Computed values

1. N adatom on clean NiO(100), adsorbate density 0.73 nm^-2: HSE06-D3//r2SCAN+rVV10 (remark: not checked against measurements; no Hubbard U; a bond of the surface opens) E_ads (negative for stable adsorption) -2.04 eV, ΔE_ads relative to ½ N2(g) 2.87 eV
2. C interstitial defect in the vicinity of the nitrided SiO2/4H-SiC{0001} polar-face interface, 2.2 Å into the amorphous SiO2 from interface 2, the C face, (000-1), of 4H-SiC against nitrided SiO2, bonded to 1 O + 1 Si at charge +2, bonded to 1 O + 2 Si at charge -2: HSE (remark: one site in one model; a metastable level; includes a wider rearrangement of the stack; this method missed its lab check) vertical +1-to-0 level measured from the valence band maximum of 4H-SiC 1.42 eV, reorganisation energy released in charge state 0 after vertical charge transition from +1 0.98 eV, vertical 0-to-+1 level measured from the valence band maximum of 4H-SiC -0.03 eV, reorganisation energy released in charge state +1 after vertical charge transition from 0 0.47 eV, ΔQ = (Σ m_i ΔR_i²)^½ between charge states +1 and 0 1.5 amu^½ Å
3. amorphous In-Ga-Zn oxide (In:Ga:Zn = 1:2:1), Ga atom (with a share of the trapped electrons; neighbours O at 1.84, 1.91 and 2.02 Å; nearest metal Ga at 2.43 Å; 2.09 Å from the defect) at an O vacancy holding one H (charge -1; as H on metal; the missing O was bonded to 2 Ga and 1 Zn; nearest metals Ga at 1.4 Å, Ga at 2.1 Å, Zn at 2.6 Å, Ga at 2.9 Å and Ga at 3.1 Å): LAK on r2SCAN geometries (remark: such values missed their lab check; a learned potential made the glass; it may ionize in a larger cell; metals trap two of the electrons, and in HSE06 such forms are almost never as stable as charge +1; the sign means little, as η is near 1) C_Q (e²qQ/h) of ⁷¹Ga -27.6 MHz, quadrupolar asymmetry parameter η_Q 0.84
4. cubic diamond (C), Pt at a substitutional site, charge 0, atom: C with 4 C at 1.53 to 1.59 Å, 2.7 Å from the defect: HSE06 ΔSCF on r2SCAN geometries (remark: such values missed their lab check; the ground state's spin is unsure; one k-point can split like atoms by about 0.3 eV) ΔBE(C 1s) vs. defect-free bulk 0.26 eV
5. hydroxylated (0001) surface of α-Al2O3 at a bridging OH coverage of 15.3 nm⁻², band of the symmetric N-C stretch of CH3 bonded to N (mixed with the bend of OH bonded to two Al; rock of CH3 bonded to N; one mode per cell) at the reacting site after the step O-H* + SiMe2(NMe2)2 → O-SiMe2(NMe2)* + HNMe2, lateral cell size 1.4 nm²: GGA-PBEsol (remark: not checked against measurements; the product may have lower forms; rough, from few k-points) in-plane infrared intensity I_x + I_y per cell 38 km/mol
6. tetragonal rutile SnO2, Ir atom occupying a Sn lattice site, charge +1, spin 1, about D2h symmetry, nucleus: Ir with 6 O at 1.94 to 1.97 Å, part of the defect and with the most spin: DD-PBE0 on HSE06 geometries (remark: transition-metal guests' couplings missed their lab check; the orbital term is left out, and may be large; the isotropic part lacks core polarization) anisotropic ¹⁹³Ir hyperfine constant b (A∥ = a + 2b) 10.8 MHz
7. clean InAs(110) slab, etch step *InF2 + F2(g) → *InF2-F + F (on 1 As and 1 In) (F2 splitting its F-F bond; once the site has reacted with 2 F2), lateral cell area of 1.57 nm²: rev-vdW-DF2//r2SCAN+rVV10 (remark: not checked against measurements) adsorption energy before reaction (negative if bound) -0.17 eV, ΔE_rxn (separated reactants → product) -5.14 eV
8. (2×1)-reconstructed Si0.5Ge0.5(100) with each dimer atom capped by a single Cl, C atom (in C8H24HfN4; bonded to 3 H and N; C-N 1.48 Å; one of 2 alike) of reacted Hf(NMe2)4 (turned into C8H24ClHfN4 (with Cl from the slab, on Si)), 0.82 nm⁻² coverage: HSE06 ΔSCF on r2SCAN+rVV10 geometries (remark: its lab check passed, but had no case like this; one random arrangement of the alloy; other products may be lower) C 1s core-level binding energy (CLBE, from the surface's pre-adsorption vacuum level, aligned to one measured peak) 290.64 eV
9. an extra Mg atom in amorphous SiOₓ with x = 1.75, charge 0, mean over cells' lowest sites: DD-PBE0 on r2SCAN geometries (remark: not checked against measurements; the glass is a bond-switching model) solution energy referenced to the isolated Mg atom -0.39 eV
10. A-La2O3, Ge atom occupying a La lattice site, μ_tot(q = -2) = 1 μB, μ_tot(q = -3) = 0 μB: DD-r2SCAN (remark: one charge is never the lowest (negative U); it has rearranged away from the named sites; such values missed their lab check) relaxation energy in charge state -2, from the equilibrium geometry of charge state -3 0.91 eV, Huang–Rhys factor on the q = -2 potential energy surface, starting from the q = -3 structure 36, effective phonon energy ħΩ in charge state -2, along the -2/-3 configuration coordinate 19 meV, relaxation energy in charge state -3, from the equilibrium geometry of charge state -2 0.97 eV, Huang–Rhys factor on the q = -3 potential energy surface, starting from the q = -2 structure 36, effective phonon energy ħΩ in charge state -3, along the -2/-3 configuration coordinate 21 meV
11. OH-terminated α-cristobalite SiO2(101) with 4.9 single Si-OH groups per nm², band of the Si-O stretch of OH bonded to Hf and Si (mixed with the Si-O stretch of OH bonded to Ga and Si; one mode per cell) at the reacting site after the step Ga-O-H* + HfCl4 → Ga-O-HfCl3* + HCl (earlier: GaMe3 binds at O-H and loses Me as CH4, then H2O replaces the grafted group's Me with OH, releasing CH4 (twice)), lateral cell size 1.6 nm²: rev-vdW-DF2 (remark: such values missed their lab check in r2SCAN+rVV10; the product may have lower forms) harmonic normal-mode frequency 814 cm^-1
12. Mo diffusion along the coincidence interface of Ru(0001) with β-Si3N4(0001), matched at 25:3 surface cells, rotated by 30°, Si3N4 strained by 2.6% and 2.6%: r²SCAN (remark: this method missed its lab check; an idealized interface) energy barrier for migration along [2-1-10] of the pair formed by Mo on a Ru site and a Ru vacancy 2.60 eV, energy barrier for migration along [01-10] of the pair formed by Mo on a Ru site and a Ru vacancy 2.60 eV, migration activation energy E_m of interstitial(cy) Mo parallel to [2-1-10] 3.24 eV, migration activation energy E_m of interstitial(cy) Mo parallel to [01-10] 3.24 eV
13. gas-phase dissociation SbCl3(thf)⁺ → SbCl2(thf) + Cl⁺, thf: tetrahydrofuran: ωB97M-V//ωB97X-D3(BJ) (remark: not checked against measurements) energy change on dissociation at 0 K 7.33 eV
14. hydroxylated m-HfO2(-111) with 2.3 terminal OH, 2.3 bridging OH and 2.3 H2O per nm², C atom (in C6H19HfN3; bonded to 3 H and N; C-N 1.46 Å; one of 4 alike) of reacted Hf(NMe2)4 (split into C6H19HfN3 (with H from the slab, on Hf and O) and C2H7N (with H from the slab, with no bond to the surface)), 0.76 nm⁻² coverage: PBEsol ΔSCF on r2SCAN+rVV10 geometries (remark: its lab check passed, but had no case like this; other products may be lower) C 1s core-level binding energy (CLBE, from the surface's pre-adsorption vacuum level, aligned to one measured peak) 289.86 eV
15. 4H-SiC in P63mc, Al atom occupying a C lattice site, 4H, h-site C, charge +4, 1 unpaired electron, Al relaxed away from the site, interstitial-plus-vacancy-like: HSE (remark: rough, as its electronic state depends on the k-points) Al self-force constant along the softest principal axis 14.4 eV/Å², intermediate principal on-site spring constant k_mid of aluminum 21.5 eV/Å², on-site force constant of Al along the stiffest direction 22.8 eV/Å²
16. bare Mo(110) slab, O atom (in Cl3OW; bonded to W, and to Mo of the surface) of reacted WOCl4 (split into Cl3OW (on Mo) and Cl (on Mo)), 0.89 nm⁻² coverage: RPBE ΔSCF on r2SCAN+rVV10 geometries (remark: not checked against measurements; other products may be lower) ΔBE(O 1s) vs. O bonded to W in WOCl4(g) (adsorbate-free surface work function Φ added) -3.97 eV
17. a-InGaZnO4 model prepared by cooling at 3 K/ps, H atom (neighbours Zn at 1.66 Å (which has 3 O), In at 2.12 Å (4 O); nearest O at 2.50 and 2.57 Å) at an O vacancy holding one H (charge -1; as H on metal; the missing O was bonded to 2 In and 2 Zn; nearest metals In at 1.7 Å, Zn at 1.9 Å, In at 2.1 Å, Zn at 2.4 Å and Ga at 3.4 Å): LAK on r2SCAN geometries (remark: such values missed their lab check, which had only other elements; a learned potential made the glass; it may ionize in a larger cell; metals trap two of the electrons, and in HSE06 such forms are almost never as stable as charge +1) ²H quadrupolar coupling constant (C_Q) 0.058 MHz, quadrupolar asymmetry parameter η_Q 0.12
18. gaseous Rh(SiH3), name: (silyl)rhodium: binary-encounter-Bethe (BEB) theory on G0W0 levels//ωB97X-D3(BJ) (remark: not checked against measurements) ⟨σ_ion v⟩ for Maxwellian electrons at kT_e = 2 eV 7.7e-16 m³/s, ⟨σ_ion v⟩ for Maxwellian electrons at kT_e = 3 eV 5e-15 m³/s, ⟨σ_ion v⟩ for Maxwellian electrons at kT_e = 5 eV 2.6e-14 m³/s, ⟨σ_ion v⟩ for Maxwellian electrons at kT_e = 10 eV 1.1e-13 m³/s
19. cubic BN in F-43m, Co atom occupying a B lattice site, charge -1, spin 3/2, about Td symmetry, nucleus: N with 4 B at 1.56 to 1.58 Å, 3.0 Å from the atom with the most spin, mean of 12 alike: r2SCAN on HSE06 geometries (remark: in a test radical the isotropic part was over 25% off the all-electron value) isotropic hyperfine parameter A_iso of ¹⁴N 0.48 MHz, dipolar hyperfine coupling T of ¹⁴N (A∥ = A_iso + 2T) 0.20 MHz
20. Sn on Zn's site near the interface of amorphous Al2O3 on ZnO(11-20), 2.3 Å into the ZnO from interface 1: r²SCAN (remark: one site in one model; one charge is only metastable; the same calculation in HSE06 missed its lab check) +2/0 trap level above the ZnO valence band edge 1.58 eV
21. Sr/Nb co-substituted Pca2₁ ZrO2 (Sr on 3.12% of cation sites, Nb on 6.25% of cation sites), zero external stress, random alloy modelled by one Zr29Nb2SrO64 SQS: GGA-PBEsol (remark: not checked against measurements) cell parameter a 5.265 Å, lattice constant b 5.056 Å, unit-cell parameter c 5.080 Å
22. aqueous [Sc(C2H5O7P2)(H2O)4], pentagonal bipyramidal, singlet, ligand bound by 3 phosphoryl O, protonated at alcohol O and phosphoryl O; ligand, in any protonation state: 1-hydroxyethane-1,1-diphosphonate: ωB97M-V/SMD//B3LYP-D4 with no outer waters IAO charge on Sc 1.38 e, IAO charge on the 1-hydroxyethane-1,1-diphosphonate ligand -2.10 e, mean IAO charge of the aqua ligands 0.18 e, intrinsic atomic orbital (IAO) charge of the most positive hydrogen 0.442 e
23. the reaction CHNH* → CH* + NH* on Al/Cu-terminated θ-CuAl2(101): harmonic transition-state theory on optB88-vdW//rev-vdW-DF2 (remark: the same calculation in rev-vdW-DF2 missed its lab check on barriers) log10 k_fwd (s⁻¹) at 200 °C 0.5, log10 k_fwd (s⁻¹) at 300 °C 2.7, log10 k_fwd (s⁻¹) at 400 °C 4.2, lg(k_rev/s⁻¹) at 300 °C, site-normalised, unit coverages -2.4
24. aqueous conversion of [Bi(C6H4O2)(OH)(H2O)2] (roughly square pyramidal, singlet, ligand bound by 2 phenolic O) to [Bi(C6H4O2)(OH)(H2O)] (seesaw, singlet, ligand bound by 2 phenolic O), balanced by liquid water; ligand, in any protonation state: catecholate: PBE0-D3(BJ)/SMD//B3LYP-D4 with no outer waters (remark: not checked against measurements) Gibbs energy change under standard-state conditions at 25 °C -7.0 kJ mol⁻¹